Calculated properties

According to RPBE ΔSCF on r2SCAN+rVV10 geometries, a Ti atom (in Cl3Ti; bonded to 3 Cl, and to 2 O and Ru of the surface) of reacted TiCl4 (split into Cl3Ti (on O and Ru) and Cl (on Ru)) on (2×2)-O/Ru(0001) (0.25 ML, hcp hollow) (adsorption density 0.99 nm⁻²) (remark: not checked against measurements; other products may be lower; less sure for a transition metal in a compound) has a core-level Ti 2p3/2 binding-energy shift (relative to Ti bonded to 4 Cl in gaseous TiCl4, after adding the adsorbate-free surface's work function) of -4.12 eV. According to HSE06, Cu on In's site in bixbyite In2O3 in Ia-3 (S6-symmetric In site, neutral, 2 unpaired electrons) has an on-site force constant of Cu (softest direction) of 11.9 eV/Å², an on-site force constant of Cu (intermediate direction) of 14.6 eV/Å² and an on-site force constant of Cu (stiffest direction) of 14.6 eV/Å². According to rev-vdW-DF2, the in-layer Cu interstitial in free-standing InSe monolayer (remark: depends on the cell's size; the same atoms are lower as another defect; its spin or shape changed in this method; such values missed their lab check) has a transition level above valence band (0/-1) of 1.90 eV, a transition level below conduction band (0/-1) of -0.44 eV and a transition level relative to the vacuum level (0/-1) of -4.26 eV. At the RPBE on rescaled rev-vdW-DF2 geometries level, Nb(110) with one top-layer Nb atom replaced by B (relaxed B position: off-site) (remark: the same calculation in rev-vdW-DF2 missed its lab check on pure metals) shows a substitution energy (B taken from gaseous BH3 minus 3/2 H2, Nb returned to solid Nb) of -0.33 eV and a segregation energy (from the like site 4.6 Å deep, negative if this site is favored) of -0.82 eV. According to PBEsol, the band of the Ge-H stretch of GeH bonded to Ge and two Si (one mode per cell) at the reacting site after the step SiH3CH3(g) → SiH2CH3* + H* (at the two atoms of one dimer (bare Ge and bare Ge)) on Si(001)-(2×1) surface terminated with hydrogen except at the reaction site (cell area 2.4 nm²) (remark: the product may have lower forms) has a harmonic wavenumber of 2007 cm-1. According to TASK, near-interface oxygen vacancy in a-Al2O3/a-InGaZnO4 (distance to interface 1 = 1.5 Å, in a-InGaZnO4, nearest neighbors 1 × Ga, 2 × In) (remark: one site in one model; the glass itself may hold the carrier; a nearby site is lower; a lower state of another sort isn't counted; the carrier is trapped on other atoms nearby; a lower structure may be missing; the same calculation in HSE06 missed its lab check) has a transition level above valence band of amorphous InGaZnO4 (+2/0) of 1.93 eV. At the HISS level, Ir on Si's site in beta-Si3N4 in P63/m (net spin 1 μB at charge -4 and 0 μB at charge -5) (remark: an unsure charge correction; such barriers missed their lab check, and real ones can be far lower) shows a classical capture barrier from the configuration-coordinate curves (electron capture at charge -4) of 0.05 eV and a Marcus capture barrier (electron capture at charge -4) of 0.04 eV. According to r2SCAN with semicore states, a Zn atom (bonded to 4 O at 1.88 to 2.23 Å) in am-InGaZnO4 (undefected host, quenched structure no. 4) (remark: such values missed their lab check; a learned potential made the glass) has a quadrupole coupling C_Q of ⁶⁷Zn of 24.4 MHz. According to ωB97M-V/SMD//B3LYP-D4, SiCl(OH)2-Cl + H3O⁺(aq) (acid hydrolysis, Si–Cl cleavage) (plus 3 explicit H2O, etchant conc. 1 M, proceeding associatively) (remark: this method missed its lab check; probably too high, as the hydronium must stay beside the bond) has a Gibbs energy of the reactant complex relative to the separated reactants (25 °C) of 31.7 kJ/mol, a Gibbs energy of the first transition state relative to the separated reactants (Si-O forms, 25 °C) of 66.5 kJ/mol, a Gibbs energy of the intermediate relative to the separated reactants (adduct, 25 °C) of 58.6 kJ/mol, a Gibbs energy of the second transition state relative to the separated reactants (Si-Cl breaks and H transfer, 25 °C) of 61.6 kJ/mol and a Gibbs energy of the product complex relative to the separated reactants (25 °C) of 27.4 kJ/mol. At the HSE06 at r2SCAN's lattice level, the complex formed by an O-site vacancy and C substituting for O in baddeleyite-type hafnium oxide (charge +4, at a 4-fold site of O and a 3-fold site of O, C1 symmetry, local vibrational mode: the only one) (remark: its lab check passed, but had no case like this) shows a harmonic wavenumber of 968 cm-1. According to rev-vdW-DF2, MoBr3 adsorbed on Mo(111) (remark: some starts fell apart, so it may be short-lived) has a zero-point energy change on adsorption of 0.02 eV, a net Bader charge on the adsorbate of -1.33 e, a work function change on adsorption (one adsorbate per 1.2 nm²) of 0.00 eV and a highest harmonic wavenumber of the adsorbate of 224 cm-1. At the ωB97M-V/SMD//B3LYP-D4 with 12 explicit outer waters level, [Al(H2O)6]³⁺(aq) + F⁻(aq) ⇌ [AlF(H2O)5]²⁺(aq) + H2O (remark: this method missed its lab check; the method's mean absolute error on like measurements is 1.8 log units) shows a log10 of the binding constant at 25 °C of 6.1 and a standard Gibbs energy of reaction at 25 °C of -35.1 kJ/mol. According to rev-vdW-DF2 with spin-orbit coupling, a stack of MoSe2, WSe2 and WSe2 (bottom to top) in AbA BaB CbC stacking (stacking listed bottom to top, anions in uppercase, layers strained to a common in-plane lattice constant) (remark: not checked against measurements) has a calculated band gap of 0.96 eV. At the r2SCAN level, an In atom (with a share of the trapped electrons; neighbours O at 2.09, 2.12, 2.19 and 2.53 Å; nearest metal In at 2.93 Å; 4.32 Å from the defect) at interstitial H (charge -1; as a hydroxyl; nearest metals Ga at 2.5 Å, Ga at 2.6 Å, In at 2.7 Å, In at 2.7 Å and In at 2.8 Å) in amorphous In-Ga-Zn oxide (In:Ga:Zn = 2:1:1) (remark: such values missed their lab check, which had only other elements; a learned potential made the glass; metals trap two of the electrons, and in HSE06 such forms are almost never as stable as charge +1; includes a lasting rearrangement of the glass) shows a quadrupole coupling C_Q of ¹¹⁵In of -244 MHz and a field-gradient asymmetry η of 0.54. At the r2SCAN+rVV10 level, the reaction [C6H6N]* + MoOCl4 → Cl* + [C6H6N]MoOCl3 at a full inhibitor layer of aniline (bound by aniline + OH* → C6H6N* + H2O; 4.5 per nm²), less one molecule per cell, on a-Al2O3 slab with 7.2 surface OH per nm² (1.11 nm² supercell) (remark: not checked against measurements; from a constrained structure, not a true saddle; one patch of a glass that a learned potential made; the slab has a lower form) shows a transition-state energy (relative to the separated reactants) of -0.50 eV and an activation barrier (from the adsorbed state) of 0.75 eV. At the a collision-limit estimate on PBE0-D3(BJ) level, the gas-phase reaction BH3(NHMe2) → BH3 + HNMe2 (remark: not checked against measurements) shows a log10 of an upper bound on the high-pressure rate constant in s⁻¹ (200 °C) of 0.4, a log10 of an upper bound on the high-pressure rate constant in s⁻¹ (300 °C) of 3.4 and a log10 of an upper bound on the high-pressure rate constant in s⁻¹ (400 °C) of 5.6. At the r2SCAN level, slip by 1/2[1-10] on (111) in InSb in F-43m (in the shuffle set, under 2% compressive biaxial strain in the plane) (remark: not checked against measurements) shows a unstable stacking fault energy (also relaxed sideways) of 627 mJ/m² and a fraction of the slip at the energy's maximum (also relaxed sideways) of 0.5. According to PBEsol on rescaled r2SCAN geometries, a freestanding 0.49-nm-diameter nanowire oriented along the [110] direction of RhAl (rhodium aluminide) in Pm-3m, No. 221 (6 atoms/cell, cell formula Al3Rh3) (remark: not checked against measurements) has an excess energy over the bulk crystal (0 K) of 1.824 eV/atom and an excess energy per nominal surface area (0 K) of 2.72 J/m². According to r2SCAN, SiO2 in P3121 (α-quartz structure, in biaxial tension in (10-10), equal strains in the plane, free along its normal) has a strain energy (at 6.2% biaxial strain) of 34.2 meV/atom, a strain energy (at 6.5% biaxial strain) of 37.5 meV/atom, a strain energy (at 7% biaxial strain) of 44.7 meV/atom, a strain energy (at 8% biaxial strain) of 61.7 meV/atom, a strain energy (at 10% biaxial strain) of 105.9 meV/atom and a strain energy (at 12% biaxial strain) of 163.4 meV/atom. At the HSE06 level, Co substituting for Si in zinc blende silicon carbide (energetically preferred configuration in each charge state) (remark: not checked against measurements) shows a change in formation energy at a hydrostatic volume change of -1.5% (charge 0) of 25 meV, a change in formation energy at a hydrostatic volume change of +1.5% (charge 0) of -28 meV, a change in formation energy at -2% biaxial strain in the (001) plane in the most favourable orientation (charge 0) of -161 meV, a change in formation energy at +2% biaxial strain in the (001) plane in the most favourable orientation (charge 0) of -150 meV and a change in formation energy at -1% strain under uniaxial stress along [110] in the most favourable orientation (charge 0) of -39 meV. According to ωB97M-V//ωB97X-D3(BJ), the gas-phase dissociation AlH2Et⁺ → AlH2 + C2H5⁺ (remark: not checked against measurements) has a dissociation energy at 0 K of 2.43 eV. At the ωB97M-V//ωB97X-D3(BJ) level, the gas-phase ion-pair formation e⁻ + Zn(CH2tBu)Cl → Zn(CH2tBu)⁺ + Cl⁻ + e⁻ (remark: not checked against measurements) shows a thermochemical threshold energy at 0 K of 7.85 eV. According to ωB97M-V//ωB97X-D3(BJ), gaseous RhI4⁺ (rearranged, cation of: rhodium tetraiodide) (remark: a ground state's spin is unsure) has a ground-state spin multiplicity of 3. At the r2SCAN+rVV10//rev-vdW-DF2 level, the reaction Ti(C6H6)2(g) + 2 SiH4(g) → TiSi2(s) + 2 C6H6(g) + 4 H2(g) (remark: this method missed its lab check, putting depositions too far uphill) shows an electronic reaction energy of -1.81 eV, a reaction free energy with each gas at 1 bar (200 °C) of -3.48 eV, a reaction free energy with each gas at 1 bar (300 °C) of -3.81 eV and a reaction free energy with each gas at 1 bar (400 °C) of -4.15 eV.